First-principles data

Crystal	System	Theory	Quadrupole coupling constant C_Q(²⁷Al) [MHz]	Spin-up minus spin-down electron count in the atom's Voronoi cell [electrons]
aluminium nitride	Ag atom occupying an Al lattice site, charge -1, spin 1/2, about C3v symmetry, nucleus: Al with 4 N at 1.89 to 1.91 Å, 7.09 Å from the atom with the most spin	DD-PBE0 on HSE06 geometries	1.29	0.004